Computed values

When a (001)-oriented film of Sn4Ir4In2Ca (thickness ≈ 14 Å, indices referred to the ordered cell) is calculated with DFT-PBEsol, the unit cell dimension a is 6.955 angstrom, the average nearest-neighbour interatomic distance is 2.666 angstrom and the thickness excluding van der Waals radii is 13.77 angstrom.